Computed values

compound	symmetry	case	method	remark	result
ordered Hg₀.₄Zn₀.₆Te	#8	(010) surface, 4.4 Å film	PBEsol	-	electron affinity 3.45 eV
SrBiO₂Br	#11	(010) surface, 4.2 Å film	PBEsol+D3(BJ)	-	electron affinity 2.94 eV
Ta₂CrS₆	#12	-	r²SCAN	-	N(E) within ~0.2 eV of EF 0.263 states/eV per atom; spin polarization near the Fermi level -47.84 %; largest local spin magnetic moment μ_spin 2.649 μ_B
Zr3RuRh2	P-3m1	(10-10) surface, 11.9 Å film	rMS-RPBEl	doubtful: it includes the strain energy of another functional's geometry	specific surface energy 1.75 J m⁻²
CsNa4LiBi2	P3m1	-	PBEsol	-	V/N 34.5 Å^3/atom
Mg₄IrRhGe₂	#187	(112̄0) surface, 6.4 Å film	r²SCAN	-	mean nearest-neighbour distance 2.607 Å; distance between the top and bottom atomic planes of the slab 4.622 Å; shortest nearest-neighbor distance 2.340 Å
Li₃SbNi₂O₆	#12	neutral Li-on-Ni antisite (Li_Ni), 36-atom cell	TASK	-	net μ_spin per cell 9 μ_B; largest local spin magnetic moment μ_spin 1.654 μ_B
NbNiAl₂	#123	-	PBEsol	-	N(E) within ~0.4 eV of EF 0.413 states/eV per atom
RbNiBr₃ (rubidium nickel tribromide)	#194	(112̄0) surface, 7.2 Å film	PBEsol	not the ground state	electron affinity 4.47 eV
BaCaPtAl	#160	Sr replacing Ba (Sr_Ba), 1 in 7	r²SCAN	-	lattice parameter along the a axis 4.351 Å; lattice parameter c 24.50 Å; average nearest-neighbor distance at the 6-coordinate dopant site 3.320 Å; volume change per atom -0.913 %
La2Cr4SiGe3C2	I4mm	-	MACE-MPA-0 (machine-learned potential)	-	enthalpy of formation -0.39 eV/atom
Mn2Fe2Co3	I4/mmm	-	PET-OMat-S (machine-learned potential)	-	lowest zone-center optical phonon frequency (negative if imaginary) 121.0 cm-1